1. Si(100)-(2×1):F with one F per dimer Si atom, one impact of a neutral 50 eV Ar atom, incident 75° off normal, on a line 1.24 Å from F 1.5 Å above the top and 0.74 Å from F 1.5 Å above the top, slab at 0 K, depth measured down from the highest host atom, negative above it: r2SCAN molecular dynamics (remark: one trajectory, not a mean) PE gain (t = 26 fs) 0.34 eV, PE gain (t = 30.2 fs) 2.00 eV, PE gain (t = 35.5 fs) 5.99 eV, PE gain (t = 43.7 fs) 2.92 eV, PE gain (t = 61.8 fs) 4.75 eV, PE gain (t = 80.1 fs) 4.11 eV
2. hydroxylated (1̄11) surface of monoclinic ZrO₂ with 4.5 bridging OH groups per nm², O atom (bonded to C, and to Zr of the surface) of intact adsorbed tricarbonyl(1,3-cyclohexadiene)ruthenium, areal coverage of 0.75 per square nanometer: r2SCAN on r2SCAN+rVV10 geometries ground-state Bader charge of O -1.20 e, Bader charge on core-ionised O, counting the hole's positive charge -0.73 e, screening electrons gained by the adsorbate with the core hole (Bader count, which overstates charge transfer) 0.09
3. amorphous mixed oxide of indium, gallium and zinc in the atomic proportions 2:1:1, In atom (neighbours O at 2.05, 2.12, 2.12 and 2.14 Å; nearest metal Ga at 2.97 Å; 1.92 Å from the defect) at an O vacancy with one H 3.2 Å away (charge 0; as H on metal; the missing O was bonded to 2 Ga and 1 Zn; the metals nearest to the vacant site are Ga at 1.8 Å, In at 1.9 Å, Zn at 1.9 Å, Ga at 3.2 Å and Ga at 3.3 Å): HSE06 on r2SCAN geometries (remark: not checked against measurements; a learned potential made the glass; this method's Ga and In couplings were 30 to 70% too small in two measured radicals; the isotropic part lacks core polarization; this form is never the stable one in HSE06) isotropic ¹¹⁵In HFCC 816 MHz, ¹¹⁵In hyperfine coupling tensor principal component (smallest in magnitude) 765 MHz, middle eigenvalue of the In-115 hyperfine matrix (ordered by magnitude) 772 MHz, largest-magnitude principal value of the ¹¹⁵In hyperfine tensor 910 MHz
4. bare Ge(100), with buckled dimers (p(2×2)), N atom (in C2H6N; bonded to 2 C, and to Ge of the surface) of reacted Sn(NMe2)4 (split into C6H18N3Sn (on Ge) and C2H6N (on Ge)), coverage 0.78 per nm²: PBEsol ΔSCF on r2SCAN+rVV10 geometries (remark: not checked against measurements; other products may be lower) N 1s BE shift vs. N bonded to 2 C and Sn in Sn(NMe2)4(g) -0.78 eV